DFT results

Calculations on the reaction SiF3* → SiF2* + F* on Ru/Si-terminated CsCl-type RuSi(110) with r²SCAN+rVV10//rev-vdW-DF2 (remark: not checked against measurements) yield a reaction energy at infinite separation of the adsorbed species of 0.76 eV. Calculations on the reaction ZrCl4 → ZrCl3* + Cl* at a full inhibitor layer of aniline (bound by aniline → C6H6N* + ½ H2; 2.0 per nm²) on clean (110) surface of tungsten (1.48 nm² cell) with rev-vdW-DF2//r²SCAN+rVV10 (remark: not checked against measurements; other bonds change too; the reference layer relaxed to a lower form) yield a reaction energy before product desorption, relative to the separated reactants of -2.02 eV. With RPBE//rev-vdW-DF2, we obtain for the surface reaction CH3C* → CH2C* + H* on the Al-terminated γ-TiAl(110) surface (remark: not checked against measurements) a reaction energy at infinite separation of the adsorbed species of 0.12 eV. Calculations on the COOH* → CO* + OH* step on the Si-terminated PtSi(011) surface, indexed with b < a < c with r²SCAN+rVV10//rev-vdW-DF2 (remark: not checked against measurements) yield a reaction energy at infinite separation of the adsorbed species of -0.95 eV. Calculations on the etch step *Hf + *OH + HF(g) + NH3(g) → *Hf-F + H2O(g) + NH3(g) (HF turning OH into H2O, with NH3 as the proton's relay) on aminated (001) surface of monoclinic HfO2, with 3.8 bridging NH2 and 3.8 bridging OH per nm² (1.06 nm² cell) with r²SCAN+rVV10 (remark: not checked against measurements; other bonds change too; the surface is metastable, as it has a lower form) yield a net reaction energy including product desorption, relative to the separated reactants of -0.32 eV, a reaction energy before product desorption, relative to the separated reactants of -1.90 eV and a desorption energy of the two gaseous products together of 1.58 eV. With rev-vdW-DF2, we obtain for the reaction Ru(dmpd)* + H* → Ru* + Hdmpd* on Ru(10-15) (Hdmpd: 2,4-dimethyl-1,3-pentadiene, dmpd: 2,4-dimethylpentadienyl) (remark: this method puts whole depositions too far uphill) a reaction energy at infinite separation of the adsorbed species of 0.39 eV. With r²SCAN+rVV10//rev-vdW-DF2, we obtain for the reaction P2* → 2 P* on Al/Co-terminated CoAl(110) (remark: not checked against measurements; the slab's lower magnetic state isn't used) a reaction energy at infinite separation of the adsorbed species of -0.80 eV. With RPBE//r²SCAN+rVV10, we obtain for the ligand transfer F* + Hacac → acac* + HF, which hands acac to a top Al atom (originally bonded to 4 F and 2 O) on amorphous AlOF (1.39 nm² cell) (remark: not checked against measurements; one site of one small amorphous model; other bonds change too; the starting site has a lower form) a reaction energy before product desorption, relative to the separated reactants of 2.00 eV. Calculations on SiICH2CHCH2(a) → CH2CHCH2(a) + SiI(a) at the Si-terminated CoSi2(111) surface with RPBE//rev-vdW-DF2 (remark: not checked against measurements) yield a reaction energy at infinite separation of the adsorbed species of -0.21 eV. Calculations on the reaction Ti(CH3CH(CH3)O)3(NH)* + H* → Ti(CH3CH(CH3)O)2(NH)* + CH3CH(CH3)OH* on N/Ti-terminated TiN(100) with rev-vdW-DF2 (remark: this method puts whole depositions too far uphill) yield a reaction energy at infinite separation of the adsorbed species of 1.14 eV. Calculations on the etch step *Zr + *OH + HBr(g) → *Zr-Br + H2O(g) (HBr turning OH into H2O) on hydroxylated m-ZrO2(-111) [4.5 bridging OH nm⁻²] (1.33 nm² cell) with HSE06-D3(BJ)//r²SCAN+rVV10 (remark: not checked against measurements) yield a net reaction energy including product desorption, relative to the separated reactants of -0.97 eV. With ωB97M-V//r²SCAN+rVV10, we obtain for the ligand transfer Cl* + H(Me2amd) → Me2amd* + HCl (Me2amd = N,N'-dimethylacetamidinate), which hands Me2amd to a top Mg atom (originally bonded to 5 Cl) on MgCl2(10-14) (1.56 nm² cell) (remark: not checked against measurements; the product has a lower form) a net reaction energy including product desorption, relative to the separated reactants of 0.96 eV and a desorption energy (E_des) of the gas-phase product of 0.63 eV. With rev-vdW-DF2, we obtain for the reaction CH3OH* + Cl* → CH3O* + HCl* on Co(0001) (remark: not checked against measurements) a reaction energy at infinite separation of the adsorbed species of 1.03 eV. Calculations on the reaction AcOH → OAc* + H* (by O-H scission; AcOH = acetic acid) on OH-terminated amorphous TiO2 (4.1 OH nm⁻²) (1.46 nm² cell) with HSE06-D3(BJ)//r²SCAN+rVV10 (remark: not checked against measurements; one patch of a glass that a learned potential made) yield a reaction energy before product desorption, relative to the separated reactants of -1.15 eV. Calculations on the etch step (*Ge)(*GeH)2GeH + HCl(g) → (*Ge)(*GeH)2GeCl + H2(g) (HCl replacing H) on H/Ge(110) at a coverage of one H on every top-layer Ge atom (1.36 nm² cell) with HSE06-D3(BJ)//r²SCAN+rVV10 with a ωB97M-V cluster correction (remark: not checked against measurements; a state may be no true minimum) yield an energy of the adsorbed products relative to the separated reactants of -0.71 eV and a desorption energy of the gas-phase product of 0.03 eV. Calculations on the reaction BH3* + F* → BH2* + HF* on Ir(211) with rev-vdW-DF2 (remark: not checked against measurements) yield a reaction energy at infinite separation of the adsorbed species of 0.08 eV. Calculations on SiHCl2* dissociation into SiCl2* and H* on the Si-terminated C49-TiSi2(021) surface (a < c < b) with r²SCAN+rVV10//rev-vdW-DF2 (remark: not checked against measurements) yield a reaction energy at infinite separation of the adsorbed species of -0.31 eV. Calculations on the etch step XeF2(g) → F (on 1 Al) + XeF (on 1 Ni) (XeF2 breaking its Xe-F bond) on NiAl (110) surface, no adsorbates (0.92 nm² cell) with RPBE//r²SCAN+rVV10 (remark: not checked against measurements) yield a reaction energy relative to the separated reactants of -1.96 eV. Calculations on the reaction [C8H17S]* + MoCl5 → Cl* + [C8H17S]MoCl4* at a full inhibitor layer of 1-octanethiol (bound by OctSH → C8H17S* + ½ H2; 5.9 per nm²) on clean (110) surface of molybdenum (1.54 nm² cell) with optB88-vdW//r²SCAN+rVV10 (remark: not checked against measurements; its electronic state is in doubt) yield a reaction energy before product desorption, relative to the separated reactants of -0.56 eV. With HSE06-D3(BJ)//r²SCAN+rVV10, we obtain for the reaction N-AlMe(OiPr)* + H → N-AlMe(OCMe2)* + H2 (hydrogen abstraction by a radical; following N-H* + AlMe2(OiPr) → N-AlMe(OiPr)* + CH4; the grafted Al is bonded to one N and one NH2 of the surface) on AlN(10-10) fully covered by NH2 on the top Al sites and H on the top N sites, one per site (0.93 nm² cell) (remark: not checked against measurements) an overall reaction energy, from separated reactants to separated products of -0.48 eV, a reaction energy ΔE, separated reactants → adsorbed products (before desorption) of -0.56 eV and an E_des of the gaseous product of 0.08 eV. With r²SCAN+rVV10, we obtain for the reaction I* + H* → HI(g) (recombinative desorption) at two neighbouring top atoms (Si-I and Si-H) on otherwise H-covered Si(111) (1.15 nm² cell) (remark: not checked against measurements) an E_rxn to fully separated products of 3.32 eV. Calculations on the bond scission of adsorbed C2H6 that gives C2H5* and H* on copper (111) with optB88-vdW//rev-vdW-DF2 (remark: not checked against measurements) yield a reaction energy at infinite separation of the adsorbed species of 1.00 eV. Calculations on the reaction Al(CH3CH(CH2)CH3)(N(CH3)2)* → Al(N(CH3)2)* + CH3CH(CH2)CH3* on Al-terminated Al3Ti(110) with optB88-vdW//rev-vdW-DF2 (remark: this method puts whole depositions too far uphill) yield a reaction energy at infinite separation of the adsorbed species of 0.97 eV. Calculations on the reaction O-Hf(C5H5)(NMe2)2* + H → O-Hf(C5H5)(NMe2)* + HNMe2 (ligand's removal by a hydrogen atom; following O-H* + HfCp(NMe2)3 → O-Hf(C5H5)(NMe2)2* + HNMe2; the grafted Hf is bonded to one O of the surface) on hydroxylated (101) surface of α-cristobalite SiO2, 4.9 OH nm⁻², all single silanols (1.63 nm² cell) with HSE06-D3(BJ)//r²SCAN+rVV10 (remark: not checked against measurements; other bonds change too) yield an overall reaction energy, from separated reactants to separated products of -0.37 eV, a reaction energy ΔE, separated reactants → adsorbed products (before desorption) of -1.42 eV and an E_des of the gaseous product of 1.06 eV.